Computed values

formula & system & method & remark & Br 3d5/2 binding energy (referenced to the vacuum level of the adsorbate-free surface, calibrated to one measured line) [eV] \\
\hline
bare (010) β-Ga₂O₃ & Br atom (bonded to 2 Ga of the surface) of reacted HBr (split into Br (on Ga) and H (on O)), coverage = 0.73/nm2 & r2SCAN ΔSCF on r2SCAN+rVV10 geometries & its lab check passed, but had no case like this; the surface is metastable, as it has a lower form; other products may be lower & 75.74 \\